Ba3STe2 (#71)
functional: r2SCAN+rVV10
distance to the next valence band: 0.00 eV

Tb2Si2O7 (P-1)
functional: hybrid DFT (HSE06)
remark: 4f levels left out
calculated least direct gap: 6.59 eV